Computed values

| formula | symmetry | case | theory | result |
|---|---|---|---|---|
| ZnRu$_3$ | P4/mmm, no. 123 | - | HSE | lowest optical phonon at the zone centre (negative if imaginary) 148.1 cm⁻¹ |
| MgPb$_2$SSe$_2$ | Imm2, no. 44 | +0.75% uniaxial strain along [100] | r²SCAN | lowest optical phonon at the zone centre (negative if imaginary) -31.67 cm⁻¹; mean electronic relative permittivity 11.16; long-wavelength refractive index (mean over directions) 3.341 |
| molybdenum diselenide | R$\bar{3}$m, no. 166 | - | BEEF-vdW | lowest optical phonon at the zone centre (negative if imaginary) 148.0 cm⁻¹ |
| NbCuNa$_2$S$_4$ | I$\bar{4}$2m, no. 121 | - | GGA-PBEsol | lowest optical phonon at the zone centre (negative if imaginary) 63.86 cm⁻¹; mean electronic relative permittivity 6.494; long-wavelength refractive index (mean over directions) 2.548 |
| Sr$_3$NF$_3$ | P2$_1$/m, no. 11 | on the lattice of Ba3NF3 | GGA-PBEsol | lowest optical phonon at the zone centre (negative if imaginary) -51.18 cm⁻¹ |
| Ca$_3$Se$_2$Te | P$\bar{3}$m1, no. 164 | - | HSE | lowest optical phonon at the zone centre (negative if imaginary) 81.18 cm⁻¹ |
| CsSbTeO$_6$ | P312, no. 149 | - | MACE-MPA-0 (machine-learned potential) | lowest optical phonon at the zone centre (negative if imaginary) 37.72 cm⁻¹ |
| h-boron nitride | - | +2.4% shear strain between [11-20] and [0001] | r2SCAN+rVV10 | lowest optical phonon at the zone centre (negative if imaginary) 52.11 cm⁻¹ |
| HfY$_2$N$_3$ | P$\bar{3}$m1, no. 164 | - | HSE | lowest optical phonon at the zone centre (negative if imaginary) 109.8 cm⁻¹ |
| ScPt2In | Cmcm | - | SevenNet-0 (machine-learned potential) | lowest optical phonon at the zone centre (negative if imaginary) 55.68 cm⁻¹ |
| Ga$_3$PAsSb | Imm2, no. 44 | - | PET-OMAD-S (machine-learned potential) | lowest optical phonon at the zone centre (negative if imaginary) 61.37 cm⁻¹ |
| SnCu$_2$Br$_6$ | R$\bar{3}$, no. 148 | at 4 GPa | PET-MAD-S 1.6+D3(BJ) (machine-learned potential) | lowest optical phonon at the zone centre (negative if imaginary) 35.28 cm⁻¹ |
| Hg3Zn5S5Se3 | P3m1 | -2.4% biaxial strain in the (0001) plane | Stillinger-Weber (force field) | lowest optical phonon at the zone centre (negative if imaginary) 21.59 cm⁻¹ |
| PtRb$_2$Se$_2$ | Immm, no. 71 | +3.6% biaxial strain in the (100) plane, other dimensions held | HSE | lowest optical phonon at the zone centre (negative if imaginary) 40.64 cm⁻¹ |
| In$_2$BaTeSe$_3$ | C2, no. 5 | -1% biaxial strain in the (100) plane | r²SCAN | lowest optical phonon at the zone centre (negative if imaginary) 32.98 cm⁻¹; mean electronic relative permittivity 6.153; long-wavelength refractive index (mean over directions) 2.481 |
| Ga$_2$InYN$_4$ | I$\bar{4}$, no. 82 | -3.6% biaxial strain in the (001) plane | GGA-PBEsol | lowest optical phonon at the zone centre (negative if imaginary) 134.1 cm⁻¹; mean electronic relative permittivity 6.933; long-wavelength refractive index (mean over directions) 2.633; birefringence (extraordinary less ordinary index) -0.015 |